crystal & space group & system & method & result \\
\hline
MgPd8Al2 & Immm & - & r²SCAN & reflectance (450 nm) 58 %; reflectance (550 nm) 58 %; reflectance (633 nm) 59 %; reflectance (650 nm) 60 % \\
tetragonal Ca$_{4}$AuBiO & I4mm, No. 107 & - & r2SCAN+rVV10 & volume 25.0 Å³/atom \\
tetragonal Ba$_{2}$Pt$_{4}$SnSb$_{3}$ & P$\bar{4}$m2, No. 115 & - & r²SCAN & states at Fermi level with spin-orbit coupling 0.46 per eV per atom \\
orthorhombic BaBi$_{2}$O$_{6}$ & Fddd, No. 70 & - & r2SCAN shifted to the HSE06 gap & refractive index at 589 nm (along a) 2.12; refractive index at 589 nm (along b) 2.09; refractive index at 589 nm (along c) 2.11 \\
KAgHfTe3 & P21/m & - & r2SCAN+rVV10 & volume 30.3 Å³/atom \\
Ba3SbO & Cmcm & 121Sb Mössbauer spectrum & r2SCAN+rVV10 & isomer shift against InSb (Sb) 1.19 mm/s; quadrupole coupling (Sb) 0.96 mm/s; field gradient Vzz (Sb) -2.19 ×10²¹ V/m²; field gradient's asymmetry (Sb) 0.63 \\
Sr2Rh4GeBi3 & P-4m2 & - & r²SCAN & states at the Fermi level per eV per atom of its element (Sr 4d) 0.43; states at the Fermi level per eV per atom of its element (Rh 4d) 0.69; states at the Fermi level per eV per atom of its element (Ge 4s) 0.039; states at the Fermi level per eV per atom of its element (Ge 4p) 0.47; states at the Fermi level per eV per atom of its element (Bi 6s) 0.033; states at the Fermi level per eV per atom of its element (Bi 6p) 0.42 \\
tetragonal Hf$_{10}$VSb$_{5}$ & I422, No. 97 & - & r²SCAN & mean Bader charge (Hf) 0.92 e; mean Bader charge (V) -0.63 e; mean Bader charge (Sb) -1.71 e \\
triclinic C$_{14}$H$_{12}$ClN$_{5}$ & P$\bar{1}$, No. 2 & - & r2SCAN+rVV10 & elastic constant (C11) 23.7 GPa; elastic constant (C12) 9.2 GPa; elastic constant (C13) 7.7 GPa; elastic constant (C22) 28.0 GPa; elastic constant (C23) 9.5 GPa; elastic constant (C33) 24.6 GPa \\
tetragonal Mg$_{3}$Au$_{2}$Ge & P4/mmm, No. 123 & - & r²SCAN & states at Fermi level with spin-orbit coupling 0.30 per eV per atom \\
orthorhombic Cs$_{2}$FeTiS$_{4}$ & Fddd, No. 70 & - & r2SCAN+rVV10 & electron density of states mass 5.9 m_e; effective density of conduction states at 300 K 3.6e+20 per cm³; distance to the next conduction band of its spin 0.16 eV; hole mass 4.8 m_e; hole density of states mass 7.7 m_e; effective density of valence states at 300 K 5.3e+20 per cm³ \\
orthorhombic MgCu$_{6}$Zn$_{6}$ & Immm, No. 71 & - & r²SCAN & mean Bader basin volume (Mg) 6.4 Å³; mean Bader basin volume (Cu) 13.5 Å³; mean Bader basin volume (Zn) 14.7 Å³ \\